{"compound": "orthorhombic EuCd2", "space_group": "Imma", "method": "r²SCAN", "nearest neighbours (Cd–Cd) [Å]": 2.88, "nearest neighbours (Eu–Cd) [Å]": 3.40}
{"compound": "NpMo2O6", "space_group": "P42/mnm", "method": "r²SCAN+U", "nearest neighbours (Mo–O) [Å]": 2.09, "nearest neighbours (Np–O) [Å]": 2.12}
{"compound": "orthorhombic AgC4PN4F2", "space_group": "Pbcm", "method": "r²SCAN", "nearest neighbours (C–N) [Å]": 1.15, "nearest neighbours (P–F) [Å]": 1.60, "nearest neighbours (Ag–N) [Å]": 2.22}
{"compound": "TlAgHfSe3", "space_group": "P21/m", "method": "r²SCAN+rVV10", "nearest neighbours (Ag–Se) [Å]": 2.59, "nearest neighbours (Hf–Se) [Å]": 2.63, "nearest neighbours (Tl–Se) [Å]": 3.28}
{"compound": "cubic Mn2AuS4", "space_group": "Fd-3m", "method": "r²SCAN", "nearest neighbours (Au–S) [Å]": 2.42, "nearest neighbours (Mn–S) [Å]": 2.42}
{"compound": "orthorhombic KEr2CuSe4", "space_group": "Cmcm", "method": "r²SCAN", "nearest neighbours (Cu–Se) [Å]": 2.43, "nearest neighbours (Er–Se) [Å]": 2.80, "nearest neighbours (K–Se) [Å]": 3.19}
{"compound": "monoclinic Na4EuGe2Te6", "space_group": "C2", "method": "r²SCAN+rVV10", "nearest neighbours (Ge–Ge) [Å]": 2.45, "nearest neighbours (Ge–Te) [Å]": 2.58, "nearest neighbours (Na–Te) [Å]": 3.22, "nearest neighbours (Eu–Te) [Å]": 3.27}
{"compound": "trigonal CaMn2Sb2", "space_group": "P-3m1", "method": "r²SCAN+rVV10", "nearest neighbours (Mn–Sb) [Å]": 2.71, "nearest neighbours (Ca–Sb) [Å]": 3.20}
{"compound": "tetragonal Ag2ScGaS4", "space_group": "I-4", "method": "r²SCAN", "nearest neighbours (Ga–S) [Å]": 2.28, "nearest neighbours (Sc–S) [Å]": 2.45, "nearest neighbours (Ag–S) [Å]": 2.55}
{"compound": "monoclinic Cs2TeS4", "space_group": "C2/m", "method": "r²SCAN+rVV10", "nearest neighbours (S–S) [Å]": 2.07, "nearest neighbours (Te–S) [Å]": 2.72, "nearest neighbours (Cs–S) [Å]": 3.54}
{"compound": "cubic Zr6Os7Ga16", "space_group": "Fm-3m", "method": "r²SCAN", "nearest neighbours (Os–Ga) [Å]": 2.53, "nearest neighbours (Zr–Ga) [Å]": 2.82}
{"compound": "orthorhombic SrCaPdSi3", "space_group": "Fmmm", "method": "r²SCAN", "nearest neighbours (Si–Si) [Å]": 2.33, "nearest neighbours (Pd–Si) [Å]": 2.40, "nearest neighbours (Ca–Si) [Å]": 3.24, "nearest neighbours (Sr–Pd) [Å]": 3.27}
{"compound": "cubic Cs4CaNp3O12", "space_group": "Im-3m", "method": "r²SCAN", "nearest neighbours (Np–O) [Å]": 1.93, "nearest neighbours (Ca–O) [Å]": 2.46, "nearest neighbours (Cs–O) [Å]": 3.10}
{"compound": "tetragonal SrCu2F8", "space_group": "I-4", "method": "r²SCAN", "nearest neighbours (Cu–F) [Å]": 1.73, "nearest neighbours (Sr–F) [Å]": 2.44}
{"compound": "HgPu(SO4)2", "space_group": "C2/m", "method": "r²SCAN+rVV10", "nearest neighbours (S–O) [Å]": 1.43, "nearest neighbours (Pu–O) [Å]": 2.25, "nearest neighbours (Hg–O) [Å]": 3.03}
{"compound": "HgSn2As2", "space_group": "R-3m", "method": "r²SCAN+rVV10", "nearest neighbours (Sn–As) [Å]": 2.67, "nearest neighbours (Hg–Sn) [Å]": 3.12}